Task: estimate the r²SCAN with the RPA's correction result for CaPt in P63/mmc.
Answer: mean energy of a set of vacancies with the RPA's correction 1.85 eV

Q: What does r²SCAN with the RPA's correction give for Be1 Li1 Pt2 in Fm-3m, #225?
A: The mean energy of a set of vacancies with the RPA's correction is 1.64 eV.

Task: estimate the r²SCAN with the RPA's correction result for Cu3Au-type TiPt3.
Answer: mean energy of a set of vacancies with the RPA's correction 1.49 eV

Task: estimate the r²SCAN with the RPA's correction result for Fe3 Ni1 in Cmmm, #65.
Answer: mean energy of a set of vacancies with the RPA's correction 1.64 eV